Calculated properties

We ran r2SCAN+SOC on W substituting for Ti in hafnium niobium titanium carbide Hf$_2$Nb$_2$TiC$_5$ (No. 160) (1 of 4 replaced) and found that its density of states within about 0.4 eV of the Fermi level is 0.279 states/eV per atom.